At the HISS+SOC level, orthorhombic CuGeTe [Pmn2_1] shows an electronic DOS in a window of about ±0.2 eV centered on the Fermi energy of 0.347 states/eV per atom.